Cd2(SO4)(OH)2 (C2/c): theory against experiment

Density
- calculated, HSE06: 4.46 g/cm³
- calculated, r2SCAN: 4.52 g/cm³
- lab: 4.56 g/cm³ (β)